First-principles data

| Formula | Space group | Case | Method | Theoretical band-gap energy [eV] | lab value |
|---|---|---|---|---|---|
| CsCl-type CsBr | Pm-3m | - | GW (G0W0@PBE) | 6.6 | band gap 7.3 eV (CsCl type, mostly low-temperature values) |
| ceria (CeO2) | Fm-3m | at 2.5 GPa | PBE0 | 4.4 | CeO2 (Fm-3m) at ambient pressure: band gap 3.2 eV (approximate value) |